DFT results

The (100) facet of orthorhombic AgPS (space group Pnma) was studied in r2SCAN+rVV10, where its VBM depth below vacuum equals 4.67 eV.